compound  space group  system  theory  energy difference ΔE with respect to the unstrained lattice [meV atom⁻¹]  average of the two in-plane principal stresses (tension taken as positive) [GPa]
ZrCo6Ge6  P6/mmm  +1.5% biaxial strain in the (0001) plane  PET-MAD-S 1.6 (machine-learned potential)  5.784  4.636
cubic BaTiO3  Pm-3m  +1.5% biaxial strain in the (110) plane  rigid-ion Morse (force field)  6.047  4.922